Calculated properties

Within PBEsol ΔSCF on r2SCAN+rVV10 geometries, a C atom (in C4F5; bonded to 2 C and F; C-C 1.35 to 1.43 Å, C-F 1.37 Å) of reacted hexafluorobutadiene (split into F (on Hf) and C4F5 (on O)) on hydroxylated m-HfO2(-111) with 2.3 terminal OH, 2.3 bridging OH and 2.3 H2O per nm² (coverage 0.76 per nm²) (remark: not checked against measurements; other products may be lower) is found to have a C 1s binding energy shift with respect to C bonded to 2 C and F in the free C4F6 molecule of -2.71 eV. Within PBEsol ΔSCF on r2SCAN+rVV10 geometries, a C atom (bonded to O and Mo; C-O 1.13 Å, C-Mo 2.14 Å) of intact adsorbed Mo(CO)6 on β-Si3N4 (0001) surface without adsorbates (coverage 0.67 per nm²) (remark: not checked against measurements; the surface is metastable, as it has a lower form; at best metastable, as a reacted form is lower; less sure, as electrons probably drifted into a level that the hole pulls down) is found to have a C 1s CLS relative to the C bonded to O and Mo in gas-phase molybdenum hexacarbonyl of -0.26 eV. A C atom (in C12H15HfS; bonded to H, 2 C and Hf; one of 8 alike) of the adsorbed product of the step O-Hf(MeCp)2(OMe)* + H2S → O-Hf(MeCp)2(SH)* + MeOH (earlier: Hf(MeCp)2Me(OMe) binds at O-H and loses Me as CH4) on OH-terminated α-cristobalite SiO2(101) bearing 4.9 single Si–OH groups per square nanometer (coverage 0.61 per nm²) was studied in r2SCAN ΔSCF on r2SCAN+rVV10 geometries (remark: not checked against measurements; the product may have lower forms), where its core-level C 1s binding-energy shift (relative to C bonded to H, 2 C and Hf in gaseous Hf(MeCp)2Me(OMe), a mean over 4 such atoms) equals 0.43 eV, its initial-state part of the C 1s shift (relative to C bonded to H, 2 C and Hf in gaseous Hf(MeCp)2Me(OMe), a mean over 4 such atoms) equals 1.00 eV and its final-state (screening) part of the C 1s shift (relative to C bonded to H, 2 C and Hf in gaseous Hf(MeCp)2Me(OMe), a mean over 4 such atoms) equals -0.57 eV. Within PBEsol ΔSCF on r2SCAN+rVV10 geometries, a C atom (in C6H4N3; bonded to N and 2 C; one of 2 alike) of reacted benzotriazole (split into C6H4N3 (on Zr) and H (on O)) on hydroxylated monoclinic ZrO2(-111), with 4.5 bridging OH per nm² (coverage 0.75 per nm²) (remark: not checked against measurements; other products may be lower) is found to have a core-level C 1s binding-energy shift (relative to C bonded to N and 2 C in gaseous benzotriazole, a mean over 2 such atoms) of -1.31 eV. A C atom (bonded to H and 2 C; one of 9 alike) of intact adsorbed Mo(C6H6)2 on Ru(0001) with a quarter monolayer of atomic oxygen adsorbed at hcp hollows in a (2×2) arrangement (coverage 0.99 per nm²) was studied in PBEsol ΔSCF on r2SCAN+rVV10 geometries (remark: not checked against measurements; partly dissociated, with a bond stretched by over 18%; at best metastable, as a reacted form is lower; a bond of the surface opens), where its core-level C 1s binding-energy shift (relative to C bonded to H, 2 C and Mo in gaseous Mo(C6H6)2, after adding the adsorbate-free surface's work function) equals -0.58 eV.